DFT results

- CrSi in P2₁3, [110] axis strained by -4.5%, remaining dimensions unchanged: LAK density of states within about 0.2 eV of the Fermi energy 0.890 states/eV per atom
- OsPt₄Ni₃ in I4/mmm: DFT (r2SCAN) density of states within about 0.2 eV of the Fermi energy 1.232 states/eV per atom, spin polarization near the Fermi level -54.74 %, Hill shear modulus 88.91 GPa, modulus of elasticity (Hill average) 238.5 GPa, c11 335.8 GPa, c12 209.2 GPa
- MnAl in P4/mmm, -2.25% uniaxial strain along [001]: MS-PBEl density of states within about 0.2 eV of the Fermi energy 0.484 states/eV per atom, average Fermi velocity 5.026 10⁵ m/s, spin polarization near the Fermi level -41.61 %, maximum site-projected spin moment 2.534 μB, total energy per atom referenced to zero strain 3.612 meV per atom, σ (uniaxial, tension positive) -3.156 GPa [measured: unstrained MnAl (τ, P4/mmm): ordered moment 1.94 μB (for Mn)]
- UNiBi₂ in P4/nmm: DFT (PBEsol) (remark: not the ground state) density of states within about 0.2 eV of the Fermi energy 2.250 states/eV per atom, spin polarization near the Fermi level 79.77 %, maximum site-projected spin moment 1.784 μB